DFT results

Ca2LaNi (P4mm)
functional: MACE-MPA-0 (machine-learned potential)
G_Hill: 12.37 GPa
VRH-averaged elastic modulus E: 31.89 GPa
C11: 57.97 GPa
C12: 5.51 GPa
C13: 12.68 GPa
C33: 49.36 GPa